DFT results

Mn₂NiS₄ [Fd3̄m] | HSE06 hybrid DFT | computed band gap: 0.00 eV
AlIrV₆ [Pm3̄] | r2SCAN meta-GGA | permittivity at 633 nm (ε1): -4.3 | permittivity at 633 nm (ε2): 30